With r2SCAN+rVV10, we obtain for CoTeSeCl2 (Cm, #8) a formation enthalpy of -0.53 eV/atom.
With r²SCAN, we obtain for HgHfF6 (R-3) (gap: own, wavelength: 589, thickness: 500) a birefringence value (Δn) at λ = 589 nm of 0.024 and an Abbe no. of 40.5.
Calculations on CdZnGe2O6 (C2/c) with a calculation of effective masses (r2SCAN on HSE06's structure, without spin-orbit coupling) yield a direction-averaged hole mass of 4.28 m0, an electron DOS mass of 0.29 m0, a minimum directional electron effective mass of 0.27 m0, a m*e along the heaviest axis of 0.31 m0, an energy of the next band above the CBM at the same k-point, relative to the CBM of 3.33 eV and a hole density-of-states effective mass of 7.13 m0.
With r²SCAN, we obtain for K2PdBr4 (P4/mmm, #123) a pressure coefficient of the mean refractive index of 53.41 10⁻³ per GPa, a highest photoelastic stress coefficient of 28.86 per TPa and a max. AOFM for longitudinal acoustic waves of 79.2 10⁻¹⁵ s³/kg.
Calculations on Co2AlSi (Fm-3m, #225) with r²SCAN yield a formation enthalpy of -0.52 eV/atom.
With r2SCAN+rVV10, we obtain for γ′-GaSe an electron effective mass of 0.16 m0. When GaSe (phase not stated) is measured, the electron mass is 1.6 m_e (along c).
Calculations on NaSnAs (P6_3mc, #186) with r2SCAN+rVV10 yield a frequency of the lowest-lying optic mode at the zone centre of 37 cm⁻¹ and a max. Gamma-point phonon frequency (incl. LO/TO splitting) of 228 cm⁻¹.
With HSE, we obtain for FeOCl-type ZrNBr a calculated direct band gap of 2.88 eV.
Calculations on Hg2As3Br (C2/c, #15) with r2SCAN+rVV10 with independent particles and HSE06's gap yield an α at λ = 1310 nm of 0.00 per μm.
With DD-r2SCANH with spin-orbit coupling, we obtain for Tl3TaO4 (Imm2, #44) a difference between the lowest direct and fundamental band gaps (E_dir − Eg) in DD-r2SCANH of 0.52 eV.
With r2SCAN+rVV10, we obtain for K2BaAs4S10 (P1, #1) a crystallographic density Dx of 2.94 g cm⁻³, a ΔE vs. competing phases of 112 meV per atom and an atomization energy per atom of 3.40 eV/atom.
Calculations on BaPd8P (Fm-3m, #225) with GGA-PBEsol yield a net magnetic moment μ of 0.00 μ_B/atom.
Calculations on Cs2TeO4 (C2/m) with HSE yield a calculated VBM–CBM gap of 4.80 eV.
With r2SCAN with spin-orbit coupling, we obtain for LuSeI (Pmmn, #59) a r2SCAN+SOC band gap of 2.35 eV.
Calculations on OsZn2H6 (Fm-3m, #225) with the Bethe-Salpeter equation (on r2SCAN's bands) yield a BSE-calculated electron–hole binding energy of the lowest-lying spin-singlet exciton of 0.113 eV and a first bright exciton energy above S1 of 1 meV.
Calculations on Zr3AsSe3 (Pm-3m, #221) with r²SCAN yield a calculated VBM–CBM gap of 0.00 eV.